| Formula | System | Theory | Remark | d(F–Ir_surf) [Å] | z coordinate relative to the highest non-hydrogen atom of the slab without adsorbate [Å] |
|---|---|---|---|---|---|
| Ir(111) (clean surface) | F atom (bonded to Ir of the surface; one of 2 alike) of reacted NF3 (split into FN (on Ir) and 2 × F (on Ir)), adsorbate coverage of 0.98 per nm² | r2SCAN+rVV10 | other products may be lower | 1.95 | 2.0 |